First-principles data

layered hexagonal (held flat) ZnO with uncompensated vacancies on 2.08% of the O sites, relaxed lattice, Zn48O47 simulation cell by r²SCAN+rVV10 (remark: not checked against measurements) -> relative energy (wurtzite phase = 0) 110.8 meV per formula unit
bare Ru(0001), H2O adsorbed on a full inhibitor layer of ethanol (bound by EtOH → C2H5O* + ½ H2; 5.7 per nm²), 1.57 nm² cell by transition-state theory on rev-vdW-DF2//r²SCAN+rVV10 (remark: r2SCAN+rVV10 missed its lab check on layers' densities and losses; includes a rearrangement of the surface) -> log10 of the molecular desorption rate constant in s⁻¹ at 150 °C 12.2
α-quartz silica, defect pair of H at an interstitial site and an Al substitutional on Si (H_i–Al_Si), charge -1, spin 1/2, about C1 symmetry, nucleus: Al with 4 O at 1.72 to 1.73 Å, part of the defect, 2.44 Å from the atom with the most spin by PBEsol on HSE06 geometries (remark: this charge is never the stable one; the isotropic part lacks core polarization) -> isotropic hyperfine parameter a for ²⁷Al -6.09 MHz, b(²⁷Al) = (A∥ − A_iso)/2 0.90 MHz
O-site vacancy in a low-density amorphous InGaZnO4 model (5.53 g/cm³), realization no. 3 of the 168-atom cell, electron chemical potential at the CBM, atomic reference ½O2 by HSE (remark: a learned potential made the glass; not checked against measurements; corrected for the glass's own relaxation) -> E_f + Em (lowest formation energy, long-range migration barrier), q = +2 3.71 eV
a-Al2O3, reaction Al-O + CH3OH → Al-OCH3 + H-O of one molecule with one Al-O bond, for cleavage of one 1.73 Å bond selected for a low transition-state energy, where the attacked Al has 4 O neighbors and the departing O has 3 Al neighbors, with angles of 127° and 134° to the bond at that O by r²SCAN on r²SCAN+rVV10 geometries (remark: the same calculation in r2SCAN+rVV10 missed its lab check on reaction energies; a learned potential made the glass; other bonds change too; the search is unsure in glasses with a metal; the attacked bond doesn't fully break; includes a lasting rearrangement of the glass) -> ΔrE relative to the infinitely separated molecule and glass, negative if exoergic 1.17 eV
Ag atom inserted into amorphous SiO2, charge 0 e, most stable site in each amorphous cell, cell-averaged by HSE06 on r²SCAN geometries (remark: not checked against measurements; a learned potential made the glass) -> incorporation energy relative to an isolated Ag atom 0.08 eV
a free-standing (-101) film of 7 cation layers cut from monoclinic (P21/c) ZrO2, bare by r²SCAN+rVV10 (remark: not checked against measurements) -> average cation Bader charge in cation layer 1 from the surface (averaged over both surfaces) 2.59 e, average cation Bader charge in cation layer 2 from the surface (averaged over both surfaces) 2.66 e, average cation Bader charge in cation layer 3 from the surface (averaged over both surfaces) 2.67 e, average cation Bader charge in cation layer 4 from the surface (averaged over both surfaces) 2.68 e
fluorite-type PtSn2, cell and coordinates from the r²SCAN meta-GGA by r²SCAN+SOC -> ρ₀λ figure of merit in the constant-mean-free-path approximation 15.5 ×10⁻¹⁶ Ω m²
gas-phase dissociative ionization e⁻ + GeCl4(py) → GeCl4 + pyridine⁺ + 2 e⁻, py: pyridine by ωB97M-V//ωB97X-D3(BJ) (remark: not checked against measurements) -> thermochemical threshold at 0 K 9.27 eV
amorphous In-Ga-Zn oxide (In:Ga:Zn = 2:3:1), H on metal at an O vacancy holding one H (charge +1) by LAK on r²SCAN geometries (remark: such values missed their lab check, which had only other elements; a learned potential made the glass; some sites include a lasting rearrangement of the glass) -> absolute ²H quadrupole coupling constant C_Q, averaged over 6 sites 0.081 MHz, smallest ²H NMR quadrupolar coupling magnitude C_Q in a set of 6 sites 0.064 MHz, largest absolute ²H quadrupole coupling constant C_Q among 6 sites 0.103 MHz, 1σ width of the distribution of ²H quadrupolar coupling (C_Q) magnitudes over 6 sites 0.016 MHz
rutile TiO2 with 1 Ti replaced by Mg and 1 oxygen vacancy in a supercell of 12 formula units, lowest arrangement found, stress-free, space group Pm, the ideal rutile cell's axes a ≤ b, single domain at 0 K and fixed strain by GGA-PBEsol (remark: the same calculation in r2SCAN+rVV10 missed its lab check; seems to include a switch that may be irreversible; the cell is polar, so this may be a frozen ferroelectric's response; undoped rutile TiO2 comes out much too soft) -> differential permittivity along c averaged over fields from −1 to +1 MV/cm 273, induced polarization P_ind at E = 1 MV/cm (along c, stiffer polarity) 13.33 μC cm⁻², electrostatic energy density stored under a c-axis field of 1 MV/cm in the stiffer sense 5.32 J/cm³, induced polarization P_ind at E = 1 MV/cm (along c, softer polarity) 34.90 μC cm⁻², energy storage density at 1 MV/cm in the softer direction along the c axis 13.38 J/cm³
amorphous Si3N4 with 4.3 NH2 and 4.3 NH per nm², N atom (bonded to H and 2 C, and to Si of the surface; donating an H bond to N) of intact adsorbed HNMe2, coverage 0.86 per nm² by HSE06 ΔSCF on r²SCAN+rVV10 geometries (remark: its lab check passed, but had no case like this; one small patch, and a learned potential made the glass; the surface is metastable, as it has a lower form) -> N 1s XPS binding energy referred to the vacuum level of the surface before adsorption and calibrated to a single measured peak 404.13 eV, ΔEB(N 1s) relative to the substrate line 3.05 eV
SiH(NMe2)3 adsorbed on Si0.5Ge0.5(100)-(2×1), with one H on each dimer atom, undissociated, 0.82 molecules/nm² by rev-vdW-DF2//r²SCAN+rVV10 (remark: not checked against measurements; one random arrangement of the alloy) -> energy of adsorption, negative when adsorption is favorable -0.53 eV
SnO2 (P42/mnm) with Ge on 6.25% of the Sn sites (1.7×10²¹ cm⁻³), periodic array of neutral dopants, at the undoped r2SCAN lattice, no spin-orbit coupling by LAK on r²SCAN geometries (remark: not checked against measurements) -> VBM shift upon doping, with host-core alignment 0.083 eV, Bloch spectral weight of the VB edge 97 %, projection of the VBM state onto Ge 0.0 %, energy shift of the bottom of the conduction band on doping, with the cores of the host atoms lined up -0.130 eV, fraction of spectral weight preserved at the conduction band edge 99 %, Ge share of the CB edge 4.5 %
zinc blende gallium phosphide in F-43m, Cr substitutional on Ga (Cr_Ga) by r²SCAN with HSE06 band edges (remark: less sure for a partly filled d or f shell; a charge may not be stable; this method missed its lab check) -> (-1/-2) double acceptor level above the valence band 1.98 eV, (-1/-2) double acceptor level below the conduction band 0.28 eV; vs experiment: GaP (F-43m): defect level above the valence band = 1.85 eV (for Cr, double acceptor (2-/-), substitutional on cation site); GaP (zincblende, F-43m): defect level below the conduction band = 0.5 eV (for Cr, deep acceptor, second level)
the aqueous reaction HF + Si(GeH3)4 → SiF(GeH3)3 + GeH4, undissociated molecules at 1 mol/L in pure water, no explicit solvent by r²SCAN-D4/SMD//B3LYP-D4 (remark: checked against only a few measurements; the continuum hydrates HF too weakly) -> ΔG of reaction (25 °C) -69.0 kJ/mol
Cl/Si(100)-(2×1) (1 ML, one Cl per dimer atom), N atom (in C2H6N; bonded to 2 C, and to Si of the surface; N-C 1.48 to 1.49 Å, N-surface Si 1.82 Å) of reacted Sn(NMe2)4 (split into C4H12Cl2N2Sn (with Cl2 from the slab, with no bond to the surface) and 2 × C2H6N (on Si)), adsorbed at an areal density of 0.85/nm² by r²SCAN ΔSCF on r²SCAN+rVV10 geometries (remark: not checked against measurements; other products may be lower) -> N 1s core-level shift relative to N bonded to 2 C and Sn in gas-phase Sn(NMe2)4 0.73 eV, initial-state term of the nitrogen 1s core-level shift (CLS), taking nitrogen bonded to 2 C and Sn in an isolated Sn[N(CH₃)₂]₄ molecule as zero 2.43 eV, final-state (screening) part of the N 1s shift (relative to N bonded to 2 C and Sn in gaseous Sn(NMe2)4) -1.70 eV
NiSi (nickel monosilicide) in Pnma, antisite disorder, degree of long-range order η = 0.90, 1 for perfect order, 0 for a random alloy by GGA-PBEsol -> electronic density of states at the Fermi energy, N(EF) 0.31 states/(eV atom), excess energy per atom over the defect-free crystal 0.091 eV per atom
gaseous Ni(MeCp)2⁻, doublet, anion of: bis(methylcyclopentadienyl)nickel by ωB97X-D3(BJ) -> shortest center-to-ligand Ni-C distance 2.070 Å, maximum Ni–C distance (central atom to ligand) 2.738 Å, MeCp-Ni-MeCp angle 173 degrees
Ge(100)-(2×1), with one OH and one H on each dimer, and every OH on the same side of the row, reaction O-H* + SiH3(NiPr2) → O-SiH3* + HNiPr2 (first ligand exchange), 1.28 nm² cell by HSE06-D3(BJ)//r²SCAN+rVV10 (remark: not checked against measurements) -> binding energy before reaction (negative if bound) -0.76 eV, E(separated products) − E(separated reactants) -0.73 eV, reaction energy at the most stable site found, from separated reactants to separated products -0.81 eV
gaseous SF2Br, name: bromodifluorosulfur by ωB97X-D3(BJ) -> Hirshfeld partial charge on sulfur 0.33 e, charge on each fluorine atom by Hirshfeld partitioning -0.19 e, Hirshfeld partial charge on bromine 0.04 e, Hirshfeld Nα − Nβ for the S atom 0.65, per-atom F Hirshfeld spin population 0.13, Hirshfeld Nα − Nβ for the Br atom 0.09
CuAl2 (copper dialuminide) in I4/mcm, vacancy-mediated migration of Zn, substitutional on the Al site, paired with V_Al by RPBE on r²SCAN geometries (remark: not checked against measurements) -> binding energy of the solute–vacancy pair (positive values mean binding) 0.19 eV
an isolated pair of neutral H and La atoms, lowest electronic state found, relative to the separate atoms by scalar-relativistic Hartree-Fock (remark: not checked against measurements) -> interaction energy at a separation of 1.2 Å 5.724 eV, interaction energy at a separation of 1.3 Å 3.252 eV, interaction energy at a separation of 1.4 Å 1.521 eV, interaction energy at a separation of 1.5 Å 0.294 eV, interaction energy at a separation of 1.6 Å -0.573 eV
the third intermediate in the aqueous cleavage of the Si-O bond of SiF2-O in the ring SiF2O(SiH2O)3 (a cluster model of SiO2) by HF with H3O⁺, 3 further explicit waters, etchant at 1 mol/L, its parts already together, associative path; at this point: adduct by ωB97M-V/SMD//B3LYP-D4 -> WBI(Si–O_leaving) 0.52, IAO atomic charge at the Si centre 2.03 e, IAO atomic charge on the departing O atom -0.83 e